Simulation summary

compound; symmetry; system; theory; remark; formation energy [eV]
MoRu; P6̄m2, No. 187; neutral antisite Mo on the Ru sublattice, +1.2% biaxial (0001) strain, 36-atom supercell, Mo-rich conditions; r2SCAN meta-GGA; -; 1.04
Bi₃Te₂Se; P3m1, No. 156; neutral missing Bi atom (site 3 of 6), 36-atom host supercell, chemical potentials taken from the elemental phases; PBE+D3(BJ); doubtful; 2.17
KHgSb; P6₃/mmc, No. 194; neutral missing Hg atom, 24-atom host supercell, chemical potentials taken from the elemental phases; PW91; doubtful: it includes the strain energy of another functional's geometry; 1.04
Si2CGe; R3m; neutral Ge vacancy, 28-atom cell, from the pure elements; DFT (PBEsol); doubtful: it includes the strain energy of another functional's geometry; -2.38
WMo₇N₈; Cm, No. 8; neutral missing Mo atom (site 5 of 5), 32-atom host supercell, chemical potentials taken from the elemental phases; DFT (PBEsol); -; 1.25
GaSBr; Pmmn; neutral Br interstitial, 24-atom cell, from the pure elements; PBE+D3; doubtful: it includes the strain energy of another functional's geometry; 1.90
lanthanum yttriate; P3m1, No. 156; neutral missing O atom (4-fold site), 30-atom host supercell, chemical potentials taken from the elemental phases; DFT (PBE); doubtful: it includes the strain energy of another functional's geometry; 6.48
Si₈CGe₇; P1, No. 1; neutral antisite Si on the Ge sublattice (site 2 of 4), 32-atom host supercell, chemical potentials taken from the elemental phases; DFT-LDA; doubtful: it includes the strain energy of another functional's geometry; 0.04
HfMoCN; P3m1, No. 156; neutral antisite N on the C sublattice, 36-atom host supercell, chemical potentials taken from the elemental phases; DFT (PBEsol); -; -1.73
SnGeO₄; P3̄m1, No. 164; neutral H interstitial, 24-atom host supercell, chemical potentials taken from the elemental phases; MS2; doubtful: it includes the strain energy of another functional's geometry; 0.00
Ti5NbN6; C2/m; neutral C interstitial, 36-atom cell, from the pure elements; DFT (PBEsol); -; 5.38
alpha-quartz germanium(IV) oxide; -; neutral missing Ge atom, 27-site supercell, μ_Ge at the Ge-rich limit; revPBE; doubtful: it includes the strain energy of another functional's geometry; 10.02
Ba₃Al₂Si₂; Immm, No. 71; neutral missing Si atom, 35-atom host supercell, chemical potentials taken from the elemental phases; DFT (PBE); doubtful: it includes the strain energy of another functional's geometry; 1.97
SiGe; I4̄m2, No. 119; neutral missing Ge atom (next to 2 Ge and 2 Si), -0.8% biaxial (001) strain, 30-atom supercell, Ge-rich conditions; PET-OMat-S (machine-learned potential); -; 2.46
rock-salt sodium iodide; -; neutral F interstitial, 32-site supercell, μ_Na at the Na-rich limit; DFT (PBEsol); -; -1.23
ZnGeCl₆; -; neutral antisite Ge on the Zn sublattice in a sheet, 32-atom host supercell, chemical potentials taken from the elemental phases; PET-OMat-S (machine-learned potential); -; 1.07
Si₂GeN₄; P1, No. 1; neutral Ge self-interstitial, 28-atom host supercell, chemical potentials taken from the elemental phases; WC; doubtful: it includes the strain energy of another functional's geometry; 4.17
SnSi₅Ge₆; Cm, No. 8; neutral antisite Sn on the Si sublattice (site 4 of 5), 36-atom host supercell, chemical potentials taken from the elemental phases; DFT (PBEsol); -; 0.16
GaAlN2; Cm; neutral N vacancy (site 3 of 6), 24-atom cell, from the pure elements; DFT-LDA; doubtful: it includes the strain energy of another functional's geometry; 5.59
magnesium titanium trioxide; C2/m, No. 12; neutral missing O atom (5-fold site), 30-atom host supercell, chemical potentials taken from the elemental phases; DFT (PBEsol); -; 6.03
cuprite (red copper oxide); -; neutral missing O atom, 24-site supercell, μ_O at the O-rich limit; r2SCAN meta-GGA; -; 2.55
Ga₄C; R3̄m, No. 166; neutral missing C atom (4-fold site), 30-site supercell, μ_Ga at the Ga-rich limit; DFT (PBE); -; 1.85
Nb₂CAs MAX phase; -; neutral missing C atom, 32-atom host supercell, chemical potentials taken from the elemental phases; rSCAN; doubtful: it includes the strain energy of another functional's geometry; 1.91
K2GeF6; P-3; neutral K vacancy, 27-atom cell, from the pure elements; vdW-DF-cx; doubtful: it includes the strain energy of another functional's geometry; 7.61
Al₂AsSb; R3m, No. 160; neutral missing Sb atom, 28-atom host supercell, chemical potentials taken from the elemental phases; PBE+D3; doubtful: it includes the strain energy of another functional's geometry; 3.22
Li4Ag2InBi; R3m; neutral Ag vacancy (next to 1 Bi, 3 In and 10 Li), 32-atom cell, from the pure elements; r2SCAN meta-GGA; doubtful: it includes the strain energy of another functional's geometry; 0.90
NbTi3O8; Pmm2; neutral O vacancy (site 2 of 6), 24-atom cell, from the pure elements; LAK; doubtful: it includes the strain energy of another functional's geometry; 5.82
Bi₂BrI₅; Cm, No. 8; neutral Br self-interstitial, 24-atom host supercell, chemical potentials taken from the elemental phases; r2SCAN+D3(BJ); doubtful: it includes the strain energy of another functional's geometry; 0.65
TlBiSe2; R-3m; neutral Bi-on-Tl antisite, 28-atom cell, from the pure elements; PET-OMat-S (machine-learned potential); -; 1.11
Co₃Ni₃P₄; Pmm2, No. 25; neutral missing P atom (next to 4 Co and 3 Ni), 30-atom host supercell, chemical potentials taken from the elemental phases; MACE-MPA-0 (machine-learned potential); -; 1.83
Sn₃Ge₃N₈; P6̄, No. 174; neutral antisite Ge on the Sn sublattice, 28-atom host supercell, chemical potentials taken from the elemental phases; PET-OMat-S (machine-learned potential); -; -0.80
Al₂PAs; P3m1, No. 156; neutral missing As atom, 36-atom host supercell, chemical potentials taken from the elemental phases; MACE-MPA-0 (machine-learned potential); -; 3.22